Q: What does transition-state theory on r²SCAN+rVV10 give for the reaction Si-O + H2O → Si-OH + H-O of one molecule with one Si-O bond in a-MgSiO₃ (at one 1.55 Å bond picked for a low transition state, with the attacked Si bonded to 4 O, and the leaving O to 1 Si and 1 Mg at an angle of 151° to the bond) (remark: not checked against measurements; a learned potential made the glass; other bonds change too; may be several orders of magnitude too high; the search is unsure in glasses with a metal; rough, as the saddle's unstable mode wasn't resolved; the attacked bond doesn't fully break; no tunnelling or back reaction)?
A: The log10 of the rate per bond in s⁻¹ (in equilibrium with the gas at 1 bar, 25 °C) is 5.1.